Task: estimate the PBEsol on HSE06 geometries result for nitrogen incorporated on the oxygen sublattice paired with calcium incorporated on the aluminum sublattice (N_O–Ca_Al) in sapphire (alumina) (charge +1, spin 1/2, about C1 symmetry, nucleus: Al with 4 O at 1.75 to 2.13 Å and 1 N at 1.88 Å, 1.88 Å from the atom with the most spin) (remark: this charge is never the stable one).
Answer: quadrupole coupling eQVzz/h of ²⁷Al 8.53 MHz and net spin on the atom (in its Voronoi cell) 0.000 electrons

Q: What does HSE give for magnesium incorporated on the aluminum sublattice paired with magnesium incorporated on the aluminum sublattice (Mg_Al–Mg_Al) in wurtzite aluminum nitride [P6₃mc, #186] (charge 0, spin 1, about Cs symmetry, nucleus: Al with 4 N at 1.89 to 1.90 Å, 5.76 Å from the atom with the most spin)?
A: The quadrupole coupling eQVzz/h of ²⁷Al is 1.14 MHz, the field-gradient asymmetry η is 0.32, the net spin on the atom (in its Voronoi cell) is -0.004 electrons, the net s spin on the atom (in its PAW sphere) is 0.001 electrons, the net p spin on the atom (in its PAW sphere) is -0.001 electrons and the net d spin on the atom (in its PAW sphere) is -0.001 electrons.